Calculated properties

Si(100)-(2×1), with one Cl on each dimer atom, surface Si atom (bonded to 3 Si, and to Si of the adsorbate; 1.9 Å below the adsorbate-free surface's top heavy atom) beside reacted SiF2 (turned into ClF2Si (with Cl from the slab, on Si)), coverage 0.85 per nm² by PBEsol ΔSCF on r2SCAN+rVV10 geometries (remark: its lab check passed, but had no case like this; other products may be lower) -> core-level Si 2p3/2 binding energy (from the vacuum level of the adsorbate-free surface, calibrated to one measured line) 105.11 eV, core-level Si 2p3/2 binding-energy shift (relative to the substrate's own line) 0.11 eV
clean (010) face of orthorhombic NiSi (Pnma, shortest axis b), surface Si atom (bonded to 3 Ni, and to N of the adsorbate; 0.3 Å above the adsorbate-free surface's top heavy atom) beside intact adsorbed Ta(NtBu)(NEt2)3, coverage 0.44 per nm² by RPBE ΔSCF on r2SCAN+rVV10 geometries (remark: its lab check passed, but had no case like this; the thin slab distorts; the surface is metastable, as it has a lower form) -> core-level Si 2p3/2 binding energy (from the Fermi level, calibrated to one measured line) 100.06 eV, core-level Si 2p3/2 binding-energy shift (relative to the substrate's own line) 0.39 eV
bare β-Si3N4(0001), surface Si atom (bonded to H and 3 N; 0.3 Å below the adsorbate-free surface's top heavy atom) beside reacted SiH3(NiPr2) (split into C6H14NSi (on N and Si), H (on Si) and 2 × H (on N)), coverage 0.67 per nm² by PBEsol ΔSCF on r2SCAN+rVV10 geometries (remark: its lab check passed, but had no case like this; the surface is metastable, as it has a lower form; other products may be lower) -> core-level Si 2p3/2 binding energy (from the vacuum level of the adsorbate-free surface, calibrated to one measured line) 106.79 eV, core-level Si 2p3/2 binding-energy shift (relative to the substrate's own line) 0.07 eV
clean Cu(111), Si atom (bonded to 3 O and C) of intact adsorbed (3-aminopropyl)triethoxysilane, coverage 0.67 per nm² by r2SCAN ΔSCF on r2SCAN+rVV10 geometries (remark: its lab check passed, but had no case like this; the hole is probably overscreened in this small cell) -> core-level Si 2p3/2 binding energy (from the Fermi level, calibrated to one measured line) 101.94 eV
Si0.5Ge0.5(100) with every Si–Ge dimer saturated by OH (on Si) and H (on Ge), adjacent dimers in a row oppositely oriented, surface Si atom (bonded to O and 2 Si, and to F of the adsorbate; 1.5 Å below the adsorbate-free surface's top heavy atom) beside reacted NF3 (split into F2N (on Ge) and F (on Si)), coverage 0.82 per nm² by r2SCAN ΔSCF on r2SCAN+rVV10 geometries (remark: one random arrangement of the alloy; other products may be lower) -> core-level Si 2p3/2 binding energy (from the vacuum level of the adsorbate-free surface, calibrated to one measured line) 105.43 eV, core-level Si 2p3/2 binding-energy shift (relative to the substrate's own line) 1.79 eV, initial-state part of the Si 2p3/2 shift (relative to the substrate's own line) 0.86 eV, final-state (screening) part of the Si 2p3/2 shift (relative to the substrate's own line) 0.93 eV
bare CoSi2(111), ending in a Si-Co-Si trilayer, surface Si atom (bonded to 3 Co and 3 Si, and to Br of the adsorbate; 0.1 Å below the adsorbate-free surface's top heavy atom; one of 2 alike) beside reacted SiBr4 (split into Br2Si (on Co and Si) and 2 × Br (on Co and Si)), coverage 0.91 per nm² by r2SCAN ΔSCF on r2SCAN+rVV10 geometries (remark: its lab check passed, but had no case like this; other products may be lower) -> core-level Si 2p3/2 binding energy (from the Fermi level, calibrated to one measured line) 99.38 eV, core-level Si 2p3/2 binding-energy shift (relative to the substrate's own line) -0.01 eV, initial-state part of the Si 2p3/2 shift (relative to the substrate's own line) 0.14 eV, final-state (screening) part of the Si 2p3/2 shift (relative to the substrate's own line) -0.15 eV
clean monoclinic HfO2(-111) surface, Si atom (bonded to 2 H and N, and to O of the surface) of intact adsorbed trisilylamine, coverage 0.76 per nm² by r2SCAN ΔSCF on r2SCAN+rVV10 geometries (remark: its lab check passed, but had no case like this; at best metastable, as a reacted form is lower) -> core-level Si 2p3/2 binding energy (from the vacuum level of the adsorbate-free surface, calibrated to one measured line) 106.11 eV
clean Pt(111), Si atom (in C3H9Si; bonded to 3 C, and to Pt of the surface) of reacted SiHMe3 (split into C3H9Si (on Pt) and H (on Pt)), coverage 0.94 per nm² by RPBE ΔSCF on r2SCAN+rVV10 geometries (remark: its lab check passed, but had no case like this; other products may be lower) -> core-level Si 2p3/2 binding energy (from the Fermi level, calibrated to one measured line) 99.19 eV
clean (001)-oriented C54 TiSi2 surface, surface Si atom (bonded to 2 Si and 3 Ti, and to O of the adsorbate; level with the adsorbate-free surface's top heavy atom) beside intact adsorbed HCHO, coverage 0.64 per nm² by PBEsol ΔSCF on r2SCAN+rVV10 geometries (remark: its lab check passed, but had no case like this; the thin slab distorts; the surface is metastable, as it has a lower form) -> core-level Si 2p3/2 binding energy (from the Fermi level, calibrated to one measured line) 99.91 eV, core-level Si 2p3/2 binding-energy shift (relative to the substrate's own line) 0.75 eV
AlN(10-10) (clean surface), Si atom (in C5H16NSi2; bonded to N and 2 C, and to N of the surface) of reacted SiMe3(NHSiMe3) (split into C5H16NSi2 (on Al and N) and CH3 (on Al)), coverage 0.59 per nm² by HSE06 ΔSCF on r2SCAN+rVV10 geometries (remark: its lab check passed, but had no case like this; other products may be lower) -> core-level Si 2p3/2 binding energy (from the vacuum level of the adsorbate-free surface, calibrated to one measured line) 106.27 eV
hydroxylated (0001) surface of wurtzite ZnO with 5.6 bridging OH groups per nm², Si atom (in SiH2; bonded to 2 H, and to 2 O of the surface) of reacted SiH2I2 (split into SiH2 (on O) and 2 × I (on Zn)), coverage 0.92 per nm² by r2SCAN ΔSCF on r2SCAN+rVV10 geometries (remark: its lab check passed, but had no case like this; the slab has an unscreened polarization field; the slab's own field lowers the top's lines by roughly 0.2 eV against the substrate's; other products may be lower) -> core-level Si 2p3/2 binding energy (from the vacuum level of the adsorbate-free surface, calibrated to one measured line) 104.69 eV
α-cristobalite SiO2(101) with 2.4 OSiMe3 and 2.4 OH per nm², surface Si atom (bonded to O and 2 C, and to C of the adsorbate; 1.4 Å below the adsorbate-free surface's top heavy atom) beside reacted CH2 (turned into C2H5 (with CH3 from the slab, on Si)), coverage 0.61 per nm² by HSE06 ΔSCF on r2SCAN+rVV10 geometries (remark: its lab check passed, but had no case like this; one of several forms of this termination; other products may be lower) -> core-level Si 2p3/2 binding energy (from the vacuum level of the adsorbate-free surface, calibrated to one measured line) 105.59 eV, core-level Si 2p3/2 binding-energy shift (relative to the substrate's own line) -2.28 eV